compound & space group & case & method & remark & isotropic component of the ¹⁷⁷Hf hyperfine tensor [MHz] & axial part (A∥ − A_iso)/2 of the ¹⁷⁷Hf hyperfine tensor [MHz] \\
\hline
o-HfO2 & Pca2_1, no. 29 & lutetium-on-hafnium substitution (Lu_{Hf}), charge +1, spin 1, about C1 symmetry, nucleus: Hf with 7 O at 2.05 to 2.21 Å, 2.16 Å from the atom with the most spin & PBEsol on HSE06 geometries & a lower, rearranged state exists; the electron may be partly the host's own; the isotropic part lacks core polarization & -7.83 & 0.25 \\